We ran DFT (PBEsol) on K2TaBiO6 (P4/mmm, #123) and found that its E_form is -1.92 eV per atom. When CoNi4Si10 (Immm, #71) ([001] axis strained by +3%, remaining dimensions unchanged) is calculated with DFT (PBE), the density of states within about 0.4 eV of the Fermi energy is 0.255 states/eV per atom, the strain-induced change in total energy is 8.479 meV per atom and the uniaxial normal stress (compression negative) is 6.743 GPa. When a free-standing 2D crystal of Sn2Ge2SSe3 (ε_biax = +1% in plane) is calculated with LDA (VWN), the calculated Eg^dir is 1.027 eV. When TiNbRu2 (Pmma, #51) is calculated with DFT (PBE), the longest Ru bond length in the first coordination shell is 3.088 Å. We ran HSE03 on rh-In2O3 and found that its calculated band gap is 2.71 eV. Experiment gives In2O3 (R-3c) an optical gap of 3.7 eV (corundum (α)). We ran revPBE on TaNbP2 (Cm) (at 3 GPa) and found that its calculated band gap is 0.00 eV. When GeSi4C5 (I-4m2) (+2.4% biaxial strain in the (001) plane) is calculated with DFT-LDA (remark: doubtful), the mh* (harmonic average over directions) is 0.569 m0. When InAl2GaO6 (R3, #146) is calculated with DFT (r2SCAN) (remark: without LO-TO splitting), the ω_max(Γ) is 713 cm^-1. We ran DFT (PBEsol) on CoFeNi (P3m1, #156) and found that its calculated band gap is 0.00 eV. When Sn2HfGeSi2N8 (Pm, #6) is calculated with DFT-LDA, the minimum first-shell distance around Ge is 1.808 Å and the longest Ge bond length in the first coordination shell is 1.909 Å. When Al7GaAs8 (Pm, #6) is calculated with PBE+D4, the average volume per atom is 22.9 Å³/atom. When Cs4LiFeBr8 (P4/mmm) is calculated with DFT (PBE), the net spin moment is 0.20 μ_B/atom.